Y4AsSe3 (space group I4/mmm); r2SCAN+rVV10 (remark: 98% if the elements aren't told apart); share of the equilibrium shape on its main form of face 64 %
hafnium zirconium oxide Hf2ZrO (space group Cc); r²SCAN (remark: 69% if the elements aren't told apart); share of the equilibrium shape on its main form of face 24 %